Calculated properties

1. Rb4CdZnSn2 in C2/m: MACE-MPA-0 (machine-learned potential) polycrystalline shear modulus in the Voigt-Reuss-Hill approximation 6.02 GPa, VRH Young's modulus 15.33 GPa, VRH Poisson's ratio 0.273, longitudinal wave velocity of the polycrystalline aggregate 2.255 km/s, vt (polycrystal) 1.260 km/s, Debye temperature from elastic wave velocities 120.7 K
2. NaBaCdBi in F-43m, #216: TASK harmonic mean of the directional hole effective masses 0.323 m₀
3. Cs2H2Te in C2/c, #15, +2% biaxial strain in the (010) plane: HSE06 (remark: doubtful) harmonic mean of the directional hole effective masses 2.026 m₀
4. NbAlCo2 in Amm2, #38, on the lattice of NbIrCo2: LDA electronic density of states near the Fermi level (within about 0.2 eV) 0.776 states/eV per atom
5. zircon-type ScPO4, +1.6% uniaxial strain along [100]: MACE-MPA-0 (machine-learned potential) strain energy 1.564 meV atom⁻¹, uniaxial normal stress (compression negative) 2.776 GPa
6. NbMo8 in I4/mmm, #139: PET-OMat-S (machine-learned potential) polycrystalline shear modulus in the Voigt-Reuss-Hill approximation 103.6 GPa, VRH Young's modulus 271.4 GPa, single-crystal elastic constant C11 418.4 GPa, single-crystal elastic constant C12 149.0 GPa, single-crystal elastic constant C13 147.6 GPa, single-crystal elastic constant C33 422.1 GPa
7. Cu3Ag3In2 in R-3m, +3% biaxial strain in the (10-10) plane: r2SCAN volume 17 Å^3/atom
8. Hg2Mg2S3Te in Cm, #8: HSE06 strong optical absorption onset E_onset at 10 μm⁻¹ 2.581 eV, power reflection coefficient at 589 nm 21.11 %, 589 nm refractive index 2.661, optical constant k at λ = 589 nm 0.301, 193 nm refractive index 2.587, optical constant k at λ = 193 nm 1.358